FePd6Ni2 (Fmmm), -1.2% biaxial strain in the (001) plane | EAM (force field) | strain energy per atom: 1.951 meV per atom | average of the two in-plane principal stresses (tension taken as positive): -1.970 GPa
SrCd2As2 (P-3m1, No. 164), uniaxially strained by -0.8% along [0001] | SevenNet-0 (machine-learned potential) | strain energy per atom: 0.218 meV per atom | longitudinal stress in uniaxial tension (+) or compression (−): -0.327 GPa